First-principles data

With r2SCAN, we obtain for an O atom (bonded to 2 In and 2 Zn; 3.58 Å from the defect) at an O vacancy holding two H (charge +2; as one H on metal and a hydroxyl; the missing O was bonded to 1 In, 1 Ga and 1 Zn; nearest metals Ga at 1.6 Å, Zn at 2.0 Å, Zn at 3.0 Å, In at 3.0 Å and In at 3.6 Å) in low-density non-crystalline InGaZnO₄ (mass density 5.24 g/cm³) (remark: not checked against measurements; a learned potential made the glass; without the cell's charged background, about 0.2 eV higher per unit of positive charge; with the core hole its sign may differ) an initial-state O 1s core-level shift (CLS) from the mean O binding energy in the defect-free film of -0.12 eV and a change in the atom's initial-state O 1s binding energy on introducing the defect of 0.00 eV.
With harmonic transition-state theory on rev-vdW-DF2, we obtain for SiF₂I* -> SiF₂* + I* on δ-Ni₂Si(100) with Ni termination, in the b < a < c setting (remark: this method missed its lab check on barriers) a log10 of the reverse rate coefficient in s⁻¹ per surface site at 300 °C, for unit coverages of the reacting species of 9.3.
With PBE0-D3(BJ)/SMD//B3LYP-D4, we obtain for F⁻ attack on the germanium model cluster Ge(OH)₃-GeH₃ with Ge–Ge bond rupture in aqueous solution (3 extra explicit H2O, [etchant] = 1 M, associative pathway) (remark: this method missed its lab check; ωB97M-V's barriers for Ge and SiGe are far above those from measured etch rates) a ΔG‡ at 25 °C (maximum rise in G from the reactants or any prior minimum) of 124.5 kJ/mol and a lg(k/s⁻¹) per bond from Eyring theory at 25 °C and c(etchant) = 1 mol/L of -9.0.
With r2SCAN, we obtain for a Zn atom (bonded to 5 O at 2.02 to 2.31 Å) in amorphous 1:3:6 indium-gallium-zinc oxide (quenched sample no. 1, free of defects) (remark: such values missed their lab check; a learned potential made the glass) a ⁶⁷Zn quadrupole coupling C_Q (eQV_zz/h) of -16.7 MHz and a η (EFG) of 0.65.
With B2GP-PLYP-D3(BJ)//ωB97X-D3(BJ), we obtain for gaseous Te(tBu)F (name: (tert-butyl)fluorotellurium) (remark: not checked against measurements) an ionisation energy (vertical) of 8.12 eV, a first adiabatic ionization energy of 8.04 eV, a vertical first electron affinity of 0.19 eV, an electron affinity (adiabatic) of 0.99 eV and a VDE (anion) of 1.87 eV.
Calculations on H2 adsorbed on Ru(dmbd)(CO)₂* on a-Al₂O₃ (7.2 OH per nm²), formed via Ru(dmbd)(CO)₃ → Ru(dmbd)(CO)₂* + CO (1.11 nm² slab cell, gas phase at 10 Pa) with transition-state theory on HSE06-D3(BJ)//r2SCAN+rVV10 (remark: not checked against measurements; one patch of a glass that a learned potential made; the slab has a lower form) yield a base-10 logarithm of the equilibrium fractional coverage of the intact adsorbate at 250 °C, without reactions of -7.0.
With r2SCAN+rVV10, we obtain for a Pca2_1 HfO₂ (011) slab in vacuum (8 cation layers) (polar axis: c, surface substitution: one O by 2 F, substitutions per face: 1, cell area: 37 Å²) (remark: not checked against measurements; it may have no barrier to the lower form; only metastable) a cation interlayer distance d_1,2, counted from the positive polar face of 1.468 Å, a cation interlayer distance d_2,3, counted from the positive polar face of 1.964 Å, a cation interlayer distance d_3,4, counted from the positive polar face of 1.703 Å, a cation interlayer distance d_4,5, counted from the positive polar face of 1.887 Å, a cation interlayer distance d_5,6, counted from the positive polar face of 1.695 Å and a cation interlayer distance d_6,7, counted from the positive polar face of 2.106 Å.
With PBE0-D3(BJ)/SMD//B3LYP-D4, we obtain for the aqueous oxidation of the Si-Si bond of SiH(SiH3)(OH)-SiH3 (a cluster model of silicon) by peracetic acid (3 further explicit waters, etchant at 1 mol/L, multistep oxidation) (remark: this method missed its lab check) a ΔG‡ at 25 °C (maximum rise in G from the reactants or any prior minimum) of 75.3 kJ/mol and a lg(k/s⁻¹) per bond from Eyring theory at 25 °C and c(etchant) = 1 mol/L of -0.4.